Simulation summary

Crystal, Space group, System, Functional, Remark, "Defect formation energy of dissolved Si, carbon chemical potential from diamond, Si from its bulk [eV]"
NbC, Fm-3m, Si(C) defect, r²SCAN, not checked against measurements, 3.37